DFT results

Formula	Space group	Case	Method	Heat of formation [eV atom⁻¹]	measured
calcium disilicide (CaSi2)	Cmmm	-	r2SCAN	-0.35	CaSi2 (C12, R-3m): formation enthalpy -151 kJ/mol (298 K)
Y2C2S	C2/m	-	r2SCAN	-1.22	-
scandium oxybromide (ScOBr)	Pmmn	-	rev-vdW-DF2	-2.90	-
potassium hexafluoroplumbate (K2PbF6)	P-3m1	-	r2SCAN	-2.62	-
RbSrAu4	P6/mmm	-	r2SCAN	-0.54	-
NaBF4	P6222	-	r²SCAN+rVV10	-3.19	NaBF4 (Cmcm): formation enthalpy -1844.7 kJ/mol (298 K)
ε-Fe2N-type ditungsten carbide	-	-	r2SCAN	0.01	W2C (P-3m1): formation enthalpy -26.4 kJ/mol (298 K)
B2SO6	C2	-	r²SCAN+rVV10	-1.98	-
PaSe	C2/m	-	r2SCAN	-1.36	-
ZrGe2O6	R3	no spin	r²SCAN+rVV10	-2.41	-
NpLa3O8	C2/c	-	r2SCAN	-3.42	-
PdNiTe2	R3m	-	r2SCAN	-0.21	-
ZnAl3	Pm-3m	-	r2SCAN	0.04	-
platinum dioxide (PtO2)	Pbcn	-	r2SCAN	-0.60	PtO2 (phase not stated): formation enthalpy -134 kJ/mol (298 K)
MoSm2SiO8	P-1	spin-restricted	r2SCAN	-3.15	-
lead tellurite (PbTeO3)	P41	-	r2SCAN	-1.20	-